Computed values

mBJ gives Ga2Ag2SeSTe2 (space group P1) a direction-averaged hole mass mh (harmonic mean) of 0.401 m0.
r2SCAN meta-GGA predicts that AlGa2MgSr (space group I-4m2) has a density of 4.170 g/cm^3, an average nearest-neighbor distance of 2.777 Å, a cell parameter a of 4.397 Å, a cell length c of 11.47 Å and an average of the 5 shortest interatomic distances from the Ga site of 2.682 Å.
DFT (PBEsol) predicts that PdFr2H6 (space group Fm-3m) has an incompressibility of 13 GPa.
HSE06 hybrid DFT predicts that IrBaSiO6 (space group P312) (uniaxial ε_[11-20] = +2%, ε⊥ = 0) has a largest on-site spin moment of 1.357 μB, an E_strain of 4.172 meV per atom and an applied uniaxial stress (σ > 0 for tension) of 4.821 GPa.